Simulation summary

- Heusler InAg<sub>2</sub>Li (Fm-3m), Ga at the Li position (Ga<sub>Li</sub>), 1 of 8 replaced: DFT (PBE) (remark: doubtful: it includes the strain energy of another functional's geometry) energy of substitution 1.01 eV
- ordered Ga<sub>0.5</sub>Al<sub>1.5</sub>O<sub>3</sub> (R3), Ge at the Ga position (Ge<sub>Ga</sub>), 1 of 4 replaced: DFT (PBEsol) energy of substitution 2.86 eV
- TiMo2NbS8 (P3m1), Fe substituting for Mo (site 2 of 2), 1 in 6: PBE+D3(BJ) energy of substitution 2.82 eV
- ordered Al<sub>0.5</sub>Ga<sub>0.5</sub>P (P-4m2), Si at the Al position (Si<sub>Al</sub>), 1 of 8 replaced: MACE-MPA-0 (machine-learned potential) energy of substitution 1.26 eV
- ordered Ga<sub>0.5</sub>Al<sub>0.5</sub>Sb<sub>0.5</sub>As<sub>0.5</sub> (R3m), Se at the Sb position (Se<sub>Sb</sub>), 1 of 7 replaced: PBEsol+D3(BJ) (remark: doubtful: it includes the strain energy of another functional's geometry) energy of substitution -0.23 eV
- Sn5Ge2Si5 (Pmm2), Ga substituting for Si (site 4 of 5), 1 in 10: DFT (PBEsol) energy of substitution -0.14 eV
- ordered Ta<sub>0.5</sub>Nb<sub>0.5</sub>MoP<sub>2</sub> (Amm2), W at the Mo position (W<sub>Mo</sub>) (site 1 of 2), 1 of 6 replaced: vdW-DF-cx (remark: doubtful: it includes the strain energy of another functional's geometry) energy of substitution 0.40 eV
- lithium copper phosphide (Li<sub>2</sub>CuP) (P6<sub>3</sub>/mmc), Mg at the Li position (Mg<sub>Li</sub>), 1 of 16 replaced: DFT (PBEsol) (remark: doubtful: it includes the strain energy of another functional's geometry) energy of substitution 0.82 eV
- zirconium vanadium carbide (ZrVC<sub>2</sub>) (P4/mmm), N at the C position (N<sub>C</sub>) (next to 4 V and 2 Zr), 1 of 16 replaced: DFT-LDA energy of substitution -2.64 eV
- Al<sub>2</sub>BAs<sub>3</sub> (P3m1), Ge at the B position (Ge<sub>B</sub>) (site 2 of 2), 1 of 6 replaced: DFT (PBE) (remark: doubtful: it includes the strain energy of another functional's geometry) energy of substitution -1.25 eV
- paraelectric SbSI (Pnma), Ge at the Sb position (Ge<sub>Sb</sub>), 1 of 8 replaced: DFT-LDA (remark: doubtful: it includes the strain energy of another functional's geometry) energy of substitution 0.85 eV
- ordered Mg<sub>0.5</sub>Cd<sub>0.5</sub>S<sub>0.5</sub>Se<sub>0.5</sub> (P3m1), In at the Cd position (In<sub>Cd</sub>), 1 of 9 replaced: PET-OMat-S (machine-learned potential) energy of substitution 0.67 eV
- strontium copper antimonide (SrCuSb) (P6<sub>3</sub>/mmc), Ge at the Sb position (Ge<sub>Sb</sub>), 1 of 8 replaced: PET-MAD-S 1.6 (machine-learned potential) energy of substitution 1.06 eV
- titanium nitride (TiN) (I4/mmm), S at the N position (S<sub>N</sub>), 1-in-16 doping, with +0.75% equibiaxial strain parallel to (001): PET-MAD-S 1.6 (machine-learned potential) energy of substitution 2.99 eV
- ordered YSc<sub>0.5</sub>In<sub>0.5</sub>N<sub>2</sub> (I-4m2), C at the N position (C<sub>N</sub>) (next to 1 In, 2 Sc and 3 Y), 1 of 16 replaced: MACE-MPA-0+D3(BJ) (machine-learned potential) energy of substitution 3.43 eV
- hafnium telluride (HfTe<sub>2</sub>) (Fd-3m), In at the Hf position (In<sub>Hf</sub>), 1 of 16 replaced: r2SCAN+rVV10 (remark: doubtful: it includes the strain energy of another functional's geometry) energy of substitution 2.40 eV